Calculated properties

When Ca2Pd6P [C2/m] is calculated with r2SCAN, the colour CIELAB (L*) is 76, the colour CIELAB (a*) is 1, the colour CIELAB (b*) is 3 and the colour CIELAB (C*) is 3. When monoclinic YSc3Te2 [#12] is calculated with r2SCAN+rVV10, the net spin moment (with spin-orbit coupling) is 1.12 μB per formula unit. We ran r2SCAN on monoclinic Ca2AgGa3 [#8] and found that its plasma frequency is 4.01 eV, its rms Fermi velocity is 5.48 ×10⁵ m/s, its resistivity times mean free path is 19.0 ×10⁻¹⁶ Ω m², its lowest plasma frequency is 3.27 eV, its highest plasma frequency is 4.68 eV and its resistivity times mean free path along best axis is 14.3 ×10⁻¹⁶ Ω m². When C10H6AgNO2 [C2/c] is calculated with r2SCAN+rVV10, the calculated band gap is 1.8 eV. We ran r2SCAN on orthorhombic Ti3Ga5 [#63] and found that its colour CIELAB (L*) is 75, its colour CIELAB (a*) is 0.00, its colour CIELAB (b*) is 4 and its colour CIELAB (C*) is 4. We ran r2SCAN+rVV10 shifted to the HSE06 gap on monoclinic AgCrP2S6 [#13] and found that its refractive index at 589 nm (nearly perpendicular to the bc plane) is 2.57, its refractive index at 589 nm (along b) is 3.26 and its refractive index at 589 nm (at 3° from c) is 3.32. We ran r2SCAN on orthorhombic Ba2NbMoN5 [#36] and found that its electrons per atom (filled shells, Ba 5p) is 5.9, its band centre from the valence band top (filled shells, Ba 5p) is -11.64 eV, its electrons per atom (filled shells, Nb 4d) is 3.2, its band centre from the valence band top (filled shells, Nb 4d) is -2.68 eV, its electrons per atom (filled shells, Mo 4d) is 3.9 and its band centre from the valence band top (filled shells, Mo 4d) is -3.89 eV. When trigonal ZrPd3Zn2 [#164] is calculated with r2SCAN (remark: metallic, and in good metals electrons carry most of the heat), the bulk over shear modulus is 8.59, the longitudinal sound speed is 4.29 km/s, the transverse sound speed is 1.36 km/s, the mean sound speed is 1.55 km/s, the Debye temperature is 185 K and the minimum lattice thermal conductivity is 0.63 W/(m K). We ran r2SCAN on orthorhombic ordered Ba0.5Sr0.5Mg5 [#47] and found that its permittivity at 633 nm (ε1) is -18 and its permittivity at 633 nm (ε2) is 16. We ran r2SCAN on hexagonal Nb4InB2As [#187] and found that its mean Bader basin volume (Nb) is 14.1 Å³, its mean Bader basin volume (In) is 24.5 Å³, its mean Bader basin volume (B) is 12.7 Å³ and its mean Bader basin volume (As) is 19.7 Å³. We ran r2SCAN on CuAu3Zn8 [Fmmm] and found that its states at the Fermi level per eV per atom of its element (Cu 3d) is 0.064, its states at the Fermi level per eV per atom of its element (Au 5d) is 0.052 and its states at the Fermi level per eV per atom of its element (Zn 3d) is 0.006. We ran r2SCAN shifted to the HSE06 gap on monoclinic BiRuS [#14] and found that its refractive index at 589 nm (along b) is 4.86, its refractive index at 589 nm (at 52° from a) is 4.84 and its refractive index at 589 nm (at 30° from c) is 5.61.